Task: estimate the r2SCAN+SOC result for W$_{2}$Ru$_{5}$Ni (space group Amm2, orthorhombic).
Answer: density of states within about 0.2 eV of the Fermi level 0.638 states/eV per atom

Q: What does PBEsol give for Ni$_{2}$In$_{3}$ (space group P$\bar{3}$m1, trigonal) (+2.4% uniaxial strain along [0001])?
A: The density of states within about 0.2 eV of the Fermi level is 0.325 states/eV per atom and the uniaxial stress, positive in tension is 4.052 GPa.